{"formula": "interstitial H in amorphous InGaZnO4 of low density (4.75 g/cm³)", "case": "168-atom sample no. 8, Fermi level at the conduction band minimum, against ½H2", "xc": "DD-PBE0", "remark": "a learned potential made the glass; not checked against measurements", "E_f at the most stable site (q = +1) [eV]": -0.71, "E_form at the most stable site (q = -1, hydride only for q = -1) [eV]": -0.35}